DFT results

| Formula | Space group | System | Theory | Workfunction [eV] |
|---|---|---|---|---|
| NbAl2 | P63/mmc | (11-22) surface | r2SCAN meta-GGA | 4.30 |
| (120) GaNb3Si surface | No. 65 | - | r2SCAN meta-GGA | 4.26 |
| (211) MnMoZr surface | No. 74 | - | r2SCAN meta-GGA | 3.90 |
| (221) B2 AlDy surface | - | - | r2SCAN meta-GGA | 3.37 |
| VAl5 | P6322 | (11-21) surface | r2SCAN meta-GGA | 4.21 |
| SrMg6Al2 | R-3m | (10-11) surface | r2SCAN+rVV10 | 2.98 |
| (101) Pd2SiY surface | No. 62 | - | r2SCAN meta-GGA | 3.08 |
| K2Cu2Te5 | Cmcm | (110) surface | r2SCAN meta-GGA | 4.31 |